When the reaction O-H* + Ru(EtCp)(dmpd) → O-Ru(dmpd)* + EtCpH (Ru(EtCp)(dmpd) = (2,4-dimethylpentadienyl)(ethylcyclopentadienyl)ruthenium) on Cu2O(100) with bridging OH at an areal density of 5.6/nm², standing in for copper's native oxide (supercell area 1.43 nm², p_gas = 10 Pa) is calculated with transition-state theory on optB88-vdW//r²SCAN+rVV10 (remark: r2SCAN+rVV10 missed its lab check on sticking probabilities; a higher saddle may lie on the way; an upper limit; crowded by its periodic images), the log10(net TOF / s⁻¹) at 150 °C, without competing reactions is -9.1, the log10(net TOF / s⁻¹) at 250 °C, without competing reactions is -7.6, the log10(net TOF / s⁻¹) at 350 °C, without competing reactions is -6.7 and the log10(net TOF / s⁻¹) at 450 °C, without competing reactions is -6.0. When the reaction Hf(MeCp)2Me2 → Hf(MeCp)Me2* + MeCp* (Hf(MeCp)2Me2 = dimethylbis(methylcyclopentadienyl)hafnium) at a full inhibitor layer of aniline (bound by aniline → C6H6N* + ½ H2; 1.9 per nm²), less one molecule per cell, on bare Ru(0001) (1.57 nm² cell, gas at 10 Pa) is calculated with transition-state theory on optB88-vdW//r²SCAN+rVV10 (remark: not checked against measurements; from a constrained structure, not a true saddle; other bonds change too; the product can fall back, so it assumes a further step that takes 1 s; with estimated vibrations), the log10(net TOF / s⁻¹) at 150 °C, without competing reactions is 2.6, the log10(net TOF / s⁻¹) at 250 °C, without competing reactions is 2.1 and the log10(net TOF / s⁻¹) at 350 °C, without competing reactions is -0.2. When the reaction [C4H7O]* + MoF6 → F* + [C4H7O]MoF5* at a full inhibitor layer of butanal (bound by butanal → C4H7O* + ½ H2; 4.0 per nm²) on bare tungsten(110) (supercell area 1.48 nm², p_gas = 10 Pa) is calculated with transition-state theory on optB88-vdW//r²SCAN+rVV10 (remark: not checked against measurements; from a constrained structure, not a true saddle; the adsorbed precursor is ionized, so this holds only at about one per cell; the product can fall back, so it assumes a further step that takes 1 s; the top may be a constrained point on the way into the layer; with estimated vibrations), the log10(net TOF / s⁻¹) at 250 °C, without competing reactions is -0.3, the log10(net TOF / s⁻¹) at 400 °C, without competing reactions is -3.0 and the log10(net TOF / s⁻¹) at 550 °C, without competing reactions is -4.8. When the reaction RuO4 → RuO3* + O* at a full inhibitor layer of acetic acid (bound by AcOH → C2H3O2* + ½ H2; 5.6 per nm²), less one molecule per cell, on bare TiN(100) (1.78 nm² cell, gas at 10 Pa) is calculated with transition-state theory on r²SCAN+rVV10 (remark: not checked against measurements; an unconfirmed saddle; its electronic state is in doubt; the product can fall back, so it assumes a further step that takes 1 s; with estimated vibrations), the log10(net TOF / s⁻¹) at 150 °C, without competing reactions is -8.8, the log10(net TOF / s⁻¹) at 250 °C, without competing reactions is -6.9 and the log10(net TOF / s⁻¹) at 350 °C, without competing reactions is -5.6. We ran transition-state theory on optB88-vdW//r²SCAN+rVV10 on the reaction MoO2Cl2 → MoOCl2* + O* on Cu(100)-c(2×2)-Cl (fourfold hollow sites) (supercell area 1.01 nm², p_gas = 10 Pa) (remark: r2SCAN+rVV10 missed its lab check on sticking probabilities; the product can fall back, so it assumes a further step that takes 1 s; with estimated vibrations) and found that its log10(net TOF / s⁻¹) at 150 °C, without competing reactions is -32.0, its log10(net TOF / s⁻¹) at 250 °C, without competing reactions is -28.2, its log10(net TOF / s⁻¹) at 350 °C, without competing reactions is -25.7 and its log10(net TOF / s⁻¹) at 450 °C, without competing reactions is -23.8. We ran transition-state theory on rev-vdW-DF2//r²SCAN+rVV10 on the reaction N-H* + Hf(MeCp)2Me(OMe) → N-Hf(MeCp)2(OMe)* + CH4 (Hf(MeCp)2Me(OMe) = methoxo(methyl)bis(methylcyclopentadienyl)hafnium) on NH2- and H-passivated Si(100)-(2×1) with one of each on every dimer and the NH2 groups lined up on a single side of the row (supercell area 1.18 nm², p_gas = 10 Pa) (remark: this method missed its lab check on sticking probabilities; crowded by its periodic images) and found that its log10(net TOF / s⁻¹) at 150 °C, without competing reactions is -8.1, its log10(net TOF / s⁻¹) at 250 °C, without competing reactions is -7.4, its log10(net TOF / s⁻¹) at 350 °C, without competing reactions is -6.8 and its log10(net TOF / s⁻¹) at 450 °C, without competing reactions is -6.4. We ran transition-state theory on rev-vdW-DF2//r²SCAN+rVV10 on the reaction O-[C3H9Si]* + Ru(EtCp)2 → O-Ru(EtCp)* + [C3H9Si]EtCp (Ru(EtCp)2 = bis(ethylcyclopentadienyl)ruthenium) at a full inhibitor layer of (dimethylamino)trimethylsilane (bound by SiMe3(NMe2) + H* → SiC3H9* + C2H7N; 2.3 per nm²) on rutile SnO2(110) terminated by 4.7 terminal and 4.7 bridging OH groups per nm² (supercell area 1.29 nm², p_gas = 10 Pa) (remark: not checked against measurements; from a constrained structure, not a true saddle; sensitive to the slab's thickness; the final products' energy is unknown; with estimated vibrations) and found that its log10(net TOF / s⁻¹) at 150 °C, without competing reactions is -62.5, its log10(net TOF / s⁻¹) at 250 °C, without competing reactions is -50.6 and its log10(net TOF / s⁻¹) at 350 °C, without competing reactions is -42.5. When the reaction Ru(C5H5)* + H2 → RuH* + CpH on amorphous Al2O3 with 7.2 OH per nm² after RuCp2 chemisorption by O-H* + RuCp2 → O-Ru(C5H5)* + CpH (supercell area 1.11 nm², p_gas = 10 Pa) is calculated with transition-state theory on r²SCAN+rVV10 (remark: not checked against measurements; a bond of the adsorbed molecule is much longer than in the gas; a lower path may exist; one patch of a glass that a learned potential made; the product can fall back, so it assumes a further step that takes 1 s; the slab has a lower form; with estimated vibrations), the log10(net TOF / s⁻¹) at 150 °C, without competing reactions is -15.1, the log10(net TOF / s⁻¹) at 250 °C, without competing reactions is -14.4, the log10(net TOF / s⁻¹) at 350 °C, without competing reactions is -14.0 and the log10(net TOF / s⁻¹) at 450 °C, without competing reactions is -13.7. When the reaction Mo(CO)6 → Mo(CO)6* (between the inhibitors) at a full inhibitor layer of (dimethylamino)trimethylsilane (bound by SiMe3(NMe2) → SiC5H14N* + ½ H2; 2.0 per nm²) on bare molybdenum(110) (supercell area 1.54 nm², p_gas = 10 Pa) is calculated with transition-state theory on optB88-vdW//r²SCAN+rVV10 (remark: not checked against measurements; from a constrained structure, not a true saddle; its electronic state is in doubt; other bonds change too; the inhibitors move aside, over an unknown barrier; the top may be a constrained point on the way into the layer; with estimated vibrations), the log10(net TOF / s⁻¹) at 150 °C, without competing reactions is -7.0, the log10(net TOF / s⁻¹) at 250 °C, without competing reactions is -6.3 and the log10(net TOF / s⁻¹) at 350 °C, without competing reactions is -5.8. When the reaction Ru(dmbd)(CO)3 → RuC9H10O3* (in which its C bonds to the surface's N; Ru(dmbd)(CO)3 = tricarbonyl(2,3-dimethylbutadiene)ruthenium) on clean c-TaN(100), distorted (supercell area 1.54 nm², p_gas = 10 Pa) is calculated with transition-state theory on optB88-vdW//r²SCAN+rVV10 (remark: r2SCAN+rVV10 missed its lab check on sticking probabilities; a structure isn't fully relaxed; includes a rearrangement of the surface; its electronic state is in doubt; the adsorbed molecule has a nearly broken bond; the ideal slab's distortion is peculiar to this cell; the product can fall back, so it assumes a further step that takes 1 s; with estimated vibrations), the log10(net TOF / s⁻¹) at 150 °C, without competing reactions is -6.0, the log10(net TOF / s⁻¹) at 250 °C, without competing reactions is -4.7, the log10(net TOF / s⁻¹) at 350 °C, without competing reactions is -3.9 and the log10(net TOF / s⁻¹) at 450 °C, without competing reactions is -3.3. We ran transition-state theory on HSE06-D3(BJ)//r²SCAN+rVV10 on the reaction MoO2Cl2 → MoO2Cl* + Cl* on H-terminated Ge(100)-(2×1), one H per surface dimer atom (supercell area 1.28 nm², p_gas = 10 Pa) (remark: r2SCAN+rVV10 missed its lab check on sticking probabilities; a lower path may exist; the product can fall back, so it assumes a further step that takes 1 s; with estimated vibrations) and found that its log10(net TOF / s⁻¹) at 150 °C, without competing reactions is -14.5, its log10(net TOF / s⁻¹) at 250 °C, without competing reactions is -12.2, its log10(net TOF / s⁻¹) at 350 °C, without competing reactions is -12.3 and its log10(net TOF / s⁻¹) at 450 °C, without competing reactions is -12.4. When the reaction Hf(NMe2)4 → Hf(NMe2)3* + NMe2* (Hf(NMe2)4 = tetrakis(dimethylamido)hafnium) at a full inhibitor layer of (dimethylamino)trimethylsilane (bound by SiMe3(NMe2) + H* → SiC3H9* + C2H7N; 3.1 per nm²) on hydroxyl-covered (-111) face of monoclinic-phase HfO2 with 2.3 singly coordinated and 2.3 bridging OH species per nm² (supercell area 1.31 nm², p_gas = 10 Pa) is calculated with transition-state theory on rev-vdW-DF2//r²SCAN+rVV10 (remark: not checked against measurements; from a constrained structure, not a true saddle; the final products' energy is unknown; with estimated vibrations), the log10(net TOF / s⁻¹) at 150 °C, without competing reactions is -61.3, the log10(net TOF / s⁻¹) at 250 °C, without competing reactions is -51.2 and the log10(net TOF / s⁻¹) at 350 °C, without competing reactions is -44.4.